Compound & Symmetry & Functional & Remark & Formation energy [eV/atom] & experiment \\
\hline
wurtzite magnesium telluride & - & DFT-LDA & doubtful: it includes the strain energy of another functional's geometry & -0.82 & formation enthalpy = -208 kJ/mol (wurtzite (B4), 298 K) \\
Zn$_4$Na$_4$SiCSe$_2$ & I4mm, No. 107 & r2SCAN meta-GGA & doubtful: it includes the strain energy of another functional's geometry & -0.30 & - \\
WTaO$_4$ & Cmmm, No. 65 & GGA-PBEsol & - & -2.29 & - \\
D023-Ga$_3$Zr & I4/mmm, No. 139 & GGA-PBE & - & -0.49 & - \\
In$_5$CuNi$_6$ & Pmm2, No. 25 & GGA-PBE & doubtful: it includes the strain energy of another functional's geometry & -0.08 & - \\
MoVN$_2$ & P$\bar{3}$m1, No. 164 & r2SCAN meta-GGA & - & -0.91 & - \\
Mg4OF6 & P42/nmc & BLYP & doubtful: it includes the strain energy of another functional's geometry & -3.44 & - \\
InGaSe2 & R3m & PET-OMat-S+D3(BJ) (machine-learned potential) & - & -0.50 & - \\